DFT results

Compound; Space group; System; Method; Remark; Result
Ca4GaP (calcium gallium phosphide); P4/mmm; -; HSE12s; -; DOS near E_F (about ±0.4 eV) 0.319 states/eV per atom
LaSeF; P63/mmc; (11-20) surface, 6.3 Å film; LDA; -; electron affinity (EA) 3.03 eV
AuC2SiV4; P-6m2; neutral vanadium-on-Au antisite defect, 32-atom cell, from the pure elements; MACE-MPA-0 (machine-learned potential); -; E_f 0.23 eV
Zn2CdS3 (zinc cadmium sulfide); Cmc21; (110) slab, 17.5 Å film; r2SCAN; -; surface energy σ 0.47 J m-2
BaSr3Zr4O12 (barium strontium zirconium oxide); Pm; La-on-Zr substitution (site 1 of 2), 1 in 8; HSE06; -; substitutional energy 5.13 eV
Br4Cs2I2Pd; I4/mmm; neutral I-on-Br antisite defect, 36-atom cell; r2SCAN; -; "average outward displacement of the defect's nearest neighbors 0.030 Å; maximum displacement of a host atom from its unrelaxed position 0.109 Å"
Ti2PdN (titanium palladium nitride); P63/mmc; (11-20) slab, 5.9 Å film; r2SCAN; -; calculated E_gap 0.00 eV
Tl2AlF5 (thallium aluminum fluoride); Cmcm; Hg-on-Tl substitution, 1 in 8; r2SCAN; -; "net magnetic moment of the simulation cell (spin only) 1 Bohr magnetons; largest atomic spin magnetic moment 0.432 Bohr magnetons"
Cl2SSr2; C2/m; -; rVV10; -; K_0 24 GPa
In3Ga2N5; R3m; S substituting for N (site 3 of 5), 20% S; HSE06; -; calculated electronic gap between occupied and empty levels 0.000 eV
intermetallic VNi2Al; P4/mmm; (110) slab, 5.6 Å film; r2SCAN; doubtful: the cells may be in different spin or electronic states, so their differences needn't come from the stated change; DOS near E_F (about ±0.2 eV) 0.855 states/eV per atom
intermetallic Au3Ag7In2; P3m1; neutral In vacancy (next to 3 Ag, 3 Au and 6 In), 48-atom cell, from the pure elements; r2SCAN; doubtful; E_f -0.25 eV